DFT results

crystal; symmetry; system; method; remark; result
marcasite-type RuN2; -; uniaxial [001] strain of +4.5%; SCAN; -; "energy relative to the unstrained cell 19.80 meV/atom; uniaxial stress, positive in tension 15.18 GPa"
orthorhombic AgCNS; -; -2% equibiaxial strain in (001); TM; doubtful: it relaxed to a cell whose proportions differ from the given one's by over 8%; "energy relative to the unstrained cell 2.256 meV/atom; mean in-plane stress, positive in tension -0.872 GPa"
4H-SnS2; P63mc, #186; biaxially strained by +4.5% in the (0001) plane, cell otherwise fixed; DFT (LDA); -; "energy relative to the unstrained cell 41.61 meV/atom; mean in-plane stress, positive in tension 6.149 GPa"
InAlSe2Te; Cm; +1.6% biaxial strain in the (001) plane; r²SCAN+rVV10; -; "energy relative to the unstrained cell 4.986 meV/atom; mean in-plane stress, positive in tension 1.873 GPa"
SrNi2As2; I4/mmm; +3% biaxial strain in the (100) plane; MACE-MPA-0 (machine-learned potential); -; "energy relative to the unstrained cell 12.06 meV/atom; mean in-plane stress, positive in tension 3.343 GPa"
Ti2Mo2S5Se3; P3m1, #156; sheared by +3.38% between the [11-20] and [1-100] axes; GFN1-xTB (tight binding); -; "energy relative to the unstrained cell 2.631 meV/atom; shear stress 1.332 GPa"
SrBi2O6; P-31m, #162; +3% equibiaxial strain in (10-10); PET-MAD-S 1.6 (machine-learned potential); -; "energy relative to the unstrained cell 11.61 meV/atom; mean in-plane stress, positive in tension 3.481 GPa"
MoNiAl2; Fm-3m, #225; +2% equibiaxial strain in (001); DFT-HSE06; doubtful; energy relative to the unstrained cell 8.688 meV/atom
MgCdZn2Se2S2; C2; -2.25% biaxial strain in the (001) plane, other dimensions held; MACE-MPA-0 (machine-learned potential); -; "energy relative to the unstrained cell 9.757 meV/atom; mean in-plane stress, positive in tension -3.029 GPa"
LaSe2; Immm; +2.25% biaxial strain in the (010) plane; vdW-DF3-opt2; -; "energy relative to the unstrained cell 7.185 meV/atom; mean in-plane stress, positive in tension 1.760 GPa"
KCd2InSe4; I-42m; +3% biaxial strain in the (001) plane, other dimensions held; MS0; doubtful: it relaxed to a cell whose proportions differ from the given one's by over 8%; "energy relative to the unstrained cell 14.33 meV/atom; mean in-plane stress, positive in tension 2.437 GPa"
L12 ZrPt3; Pm-3m; +0.75% biaxial strain in the (001) plane; EAM (force field); -; "energy relative to the unstrained cell -0.079 meV/atom; mean in-plane stress, positive in tension -0.101 GPa"
ceria (CeO2); Fm-3m, #225; -1% equibiaxial strain in (001); PET-OMat-S+D3(BJ) (machine-learned potential); -; "energy relative to the unstrained cell 3.290 meV/atom; mean in-plane stress, positive in tension -3.968 GPa"
rock-salt TaC; Fm-3m; +3% uniaxial strain along [110]; r²SCAN+SOC; doubtful; energy relative to the unstrained cell 14.04 meV/atom
LiO; C2/m, #12; uniaxial [010] strain of -3.6%; SCAN; -; "energy relative to the unstrained cell 3.514 meV/atom; uniaxial stress, positive in tension -3.348 GPa"
Rb3NaAuICl2; Pm; +2.25% shear strain between [100] and [010]; PET-OMAD-S (machine-learned potential); -; "energy relative to the unstrained cell 0.344 meV/atom; shear stress 0.136 GPa"